H-terminated Si(100)-(2×1) (one H per dimer atom), band of the antisymmetric deformation of CH3 bonded to Si (6 modes per cell) at the reacting site after the step Si-H* + SiMe3(NMe2) → Si-SiMe3* + HNMe2, A_cell = 1.2 nm² by PBEsol (remark: the product may have lower forms) => harmonic vibrational frequency (intensity-weighted average) 1373 cm^-1